Simulation summary

- YTlGeBr6 (P312), neutral Tl self-interstitial, cell size N_atoms = 27: LAK total magnetic moment per cell 1 μ_B, maximum atom-resolved spin moment 0.112 μ_B
- BaCeN2(11-20) slab (P63/mmc), film thickness 5.5 Å: DFT (r2SCAN) VBM depth below vacuum 1.81 eV
- Ir5Co4 (I4/mmm): DFT (r2SCAN) (remark: not the ground state) density of states within about 0.4 eV of the Fermi energy 1.121 states/eV per atom, spin polarization near the Fermi level -18.66 %, maximum atom-resolved spin moment 1.973 μ_B
- YZnGa3, (100)-oriented film, around 8 angstroms thick, outermost gallium swapped out for tin: DFT (PBEsol) mean nearest-neighbor separation 2.651 Å, thickness t measured between outermost atomic centres 7.925 Å, nearest-neighbour distance from a substitution site to the rest of the slab 2.593 Å